Simulation summary

Task: estimate the GGA-PBEsol result for Ag₂HgSiSe₃Te [Cm].
Answer: density of states within about 0.2 eV of the Fermi energy 0.065 states/eV per atom

Task: estimate the r2SCAN meta-GGA result for FeSi-type RuGe (+1.5% [001] uniaxial strain).
Answer: strain energy per atom 1.350 meV atom⁻¹ and σ_uniaxial (tensile > 0) 2.107 GPa